First-principles data

Q: What does r²SCAN on HSE06 geometries give for the (V_Zr + W_Hf) complex in HZO (HfZrO4) in Pc (polar orthorhombic phase, Hf and Zr in alternate (001) planes, charge -3, spin 1/2, about C1 symmetry, nucleus: O with 1 W at 2.09 Å, 2 Zr at 2.14 to 2.38 Å and 1 Hf at 2.23 Å, 2.09 Å from the atom with the most spin)?
A: The quadrupolar coupling constant χ of oxygen-17 is -1.58 MHz and the net spin within the atom's Voronoi cell is 0.044 electrons.

Task: estimate the r²SCAN on HSE06 geometries result for Os_Zr in monoclinic zirconium dioxide in P21/c (charge -3, spin 1/2, about C1 symmetry, nucleus: O with 1 Os at 2.08 Å and 3 Zr at 2.11 to 2.23 Å, 2.08 Å from the atom with the most spin) (remark: this charge is never the stable one).
Answer: quadrupolar coupling constant χ of oxygen-17 -3.14 MHz and net spin within the atom's Voronoi cell 0.013 electrons

Task: estimate the r²SCAN on HSE06 geometries result for S on O's site next to Zr on Si's site in α-quartz SiO2 in P3221 (charge -1, spin 1/2, about C1 symmetry, nucleus: O with 2 Si at 1.61 to 1.62 Å, 3.49 Å from the atom with the most spin).
Answer: quadrupolar coupling constant χ of oxygen-17 -5.26 MHz and net spin within the atom's Voronoi cell 0.026 electrons

Q: What does r²SCAN on HSE06 geometries give for Pt_Ti in rutile titanium dioxide (charge +1, spin 1/2, about C1 symmetry, nucleus: O with 3 Ti at 1.92 to 2.05 Å, 2.77 Å from the atom with the most spin) (remark: the sign means little, as η is near 1)?
A: The quadrupolar coupling constant χ of oxygen-17 is 1.18 MHz.

Task: estimate the r²SCAN on HSE06 geometries result for Os_Hf in monoclinic hafnia in P21/c (charge -1, spin 1/2, about C1 symmetry, nucleus: O with 3 Hf at 2.12 to 2.26 Å and 1 Os at 2.18 Å, 2.18 Å from the atom with the most spin).
Answer: quadrupolar coupling constant χ of oxygen-17 -2.49 MHz and net spin within the atom's Voronoi cell 0.022 electrons

Q: What does DFT-HSE06 give for the (Zn_Al + Y_Al) complex in corundum (aluminum oxide) (charge +1, spin 1, about C1 symmetry, nucleus: O with 2 Al at 1.89 to 1.91 Å, 1 Zn at 2.05 Å and 1 Y at 2.12 Å, 2.61 Å from the atom with the most spin) (remark: the sign means little, as η is near 1)?
A: The quadrupolar coupling constant χ of oxygen-17 is -3.55 MHz and the asymmetry of the EFG tensor is 0.93.

Q: What does DFT-HSE06 give for the (La_Hf + La_Hf) complex in hafnium silicate (HfSiO4) in I41/amd (charge -1, spin 1/2, about C2h symmetry, nucleus: O with 1 Si at 1.61 Å, 1 Hf at 2.16 Å and 1 La at 2.27 Å, 4.18 Å from the atom with the most spin, mean of 2 alike) (remark: the sign means little, as η is near 1)?
A: The quadrupolar coupling constant χ of oxygen-17 is -2.56 MHz and the asymmetry of the EFG tensor is 0.93.

Task: estimate the r²SCAN on HSE06 geometries result for the (Si_Y + Ca_Y) complex in cubic yttria in Ia-3 (charge -1, spin 1/2, on the Y site with 6 O at a mean 2.28 Å and the Y site with 6 O at a mean 2.28 Å, about C1 symmetry, nucleus: O with 4 Y at 2.21 to 2.30 Å, 4.18 Å from the atom with the most spin) (remark: this charge is never the stable one; the sign means little, as η is near 1).
Answer: quadrupolar coupling constant χ of oxygen-17 0.89 MHz

Q: What does r²SCAN on HSE06 geometries give for Ru_Ti in tetragonal STO (charge -1, spin 1/2, about C4h symmetry, nucleus: O with 1 Ti at 1.89 Å, 1 Ru at 2.00 Å and 3 Sr at 2.68 to 2.85 Å, 2.0 Å from the atom with the most spin, mean of 4 alike) (remark: some of the distortion may be the host's own)?
A: The quadrupolar coupling constant χ of oxygen-17 is -3.07 MHz and the net spin within the atom's Voronoi cell is 0.057 electrons.

Task: estimate the DFT-HSE06 result for the (Ge_Ga + Fe_Ga) complex in beta-gallium(III) oxide in C2/m (charge 0, spin 2, on the Ga site with 4 O at a mean 1.84 Å and the Ga site with 6 O at a mean 2.00 Å, about C1 symmetry, nucleus: O with 3 Ga at 1.85 to 2.06 Å and 1 Fe at 2.09 Å, 2.09 Å from the atom with the most spin, mean of 2 alike) (remark: the sign means little, as η is near 1).
Answer: quadrupolar coupling constant χ of oxygen-17 3.27 MHz and asymmetry of the EFG tensor 1

Task: estimate the DD-PBE0 on HSE06 geometries result for the (N_O + F_O) complex in zircon-type ZrSiO4 (charge -1, spin 1/2, about Cs symmetry, nucleus: O with 1 Si at 1.61 Å and 2 Zr at 2.15 to 2.18 Å, 2.15 Å from the atom with the most spin) (remark: this charge is never the stable one; the sign means little, as η is near 1).
Answer: quadrupolar coupling constant χ of oxygen-17 -2.83 MHz

Q: What does r²SCAN on HSE06 geometries give for N on O's site next to N on O's site in rutile GeO2 in P42/mnm (charge +1, spin 1/2, about C1 symmetry, nucleus: O with 3 Ge at 1.85 to 1.93 Å, 2.43 Å from the atom with the most spin) (remark: this charge is never the stable one)?
A: The quadrupolar coupling constant χ of oxygen-17 is 7.40 MHz and the net spin within the atom's Voronoi cell is 0.026 electrons.

Task: estimate the PBEsol on HSE06 geometries result for the (V_O + Na_Mg) complex in magnesium oxide (MgO) (charge 0, spin 1/2, about C4v symmetry, nucleus: O with 6 Mg at 2.09 to 2.13 Å, 2.09 Å from the atom with the most spin, mean of 4 alike) (remark: the sign means little, as η is near 1).
Answer: quadrupolar coupling constant χ of oxygen-17 -0.49 MHz

Task: estimate the r²SCAN on HSE06 geometries result for Pd_In in c-indium(III) oxide (charge 0, spin 1/2, on the In site with 6 O at a mean 2.18 Å, about Ci symmetry, nucleus: O with 1 Pd at 2.06 Å and 3 In at 2.17 to 2.24 Å, 2.06 Å from the atom with the most spin, mean of 2 alike).
Answer: quadrupolar coupling constant χ of oxygen-17 -4.33 MHz and net spin within the atom's Voronoi cell 0.014 electrons

Q: What does r²SCAN on HSE06 geometries give for C on N's site next to C on N's site in Si2N2O in Cmc21 (charge 0, spin 1, about C1 symmetry, nucleus: O with 2 Si at 1.62 Å, 2.77 Å from the atom with the most spin)?
A: The quadrupolar coupling constant χ of oxygen-17 is -4.79 MHz and the net spin within the atom's Voronoi cell is 0.032 electrons.

Q: What does r²SCAN on HSE06 geometries give for the (Nb_Sn + In_Sn) complex in rutile tin dioxide (charge +1, spin 1/2, about Cs symmetry, nucleus: O with 2 Sn at 2.16 to 2.18 Å and 1 In at 2.28 Å, with the most spin)?
A: The quadrupolar coupling constant χ of oxygen-17 is -7.97 MHz and the net spin within the atom's Voronoi cell is 0.648 electrons.